At the LDA level, a (101) slab of Mg₂RhIrIn₂ (P4₂/nnm) shows a surface energy per unit area of 1.4 J m-2.
According to r²SCAN, a (112̄0) slab of MgCdInAsSe₂ (R3m) has a surface energy per unit area of 0.5 J m-2.
At the r²SCAN level, a (101̄4) slab of Pt₇Al₃O₆ (R3̄m) shows a surface energy per unit area of 1.5 J m-2.
At the r²SCAN level, the (114) surface of ZnGa2SnAs4 (I-4) shows a surface energy per unit area of 0.8 J m-2.